DFT results

[PBEsol ΔSCF on r²SCAN+rVV10 geometries] adsorbate-free W(110), Cl atom (in Cl3W; bonded to W, and to 2 W of the surface) of the adsorbed product of the step WCl4* → WCl3* + Cl* (earlier: WCl5 dissociates at its bond to Cl), adsorption density 0.88 nm⁻² (remark: its lab check passed, but had no case like this; the product may have lower forms): core-level Cl 2p3/2 binding energy (from the Fermi level, calibrated to one measured line) = 199.56 eV
[HSE06 ΔSCF on r²SCAN+rVV10 geometries] bare AlN(10-10), Cl atom (bonded to Al of the surface) of reacted Si2Cl6 (split into Cl4Si2 (on Al and N) and 2 × Cl (on Al)), coverage 1.08 per nm² (remark: its lab check passed, but had no case like this; other products may be lower): core-level Cl 2p3/2 binding energy (from the vacuum level of the adsorbate-free surface, calibrated to one measured line) = 202.77 eV